Computed values

According to B3LYP-D4/C-PCM with no outer waters, [Ni(C4H2O4)(H2O)5] dissolved in water (octahedral, triplet, ligand bound by 1 carboxyl O; ligand, in any protonation state: maleate) has a Ni-O(carboxy) bond length of 2.051 Å, a r_min(Ni–O_water) of 2.086 Å and a longest Ni–OH2 bond length of 2.106 Å. According to B3LYP-D4/C-PCM with no outer waters, Ni(C6H12NO4)(H2O)2⁺ (aq) (octahedral, triplet, ligand bound by 2 alcohol OH, 1 amine N and 1 carboxyl O, protonated at coordinated alcohol O ×2; ligand, in any protonation state: bicinate) has a Ni-O(carboxy) bond length of 2.013 Å, a Ni–N(amine) bond length of 2.092 Å, a bond length from Ni to the ligand's alcohol OH of 2.118 Å, a r_min(Ni–O_water) of 2.087 Å and a longest Ni–OH2 bond length of 2.118 Å.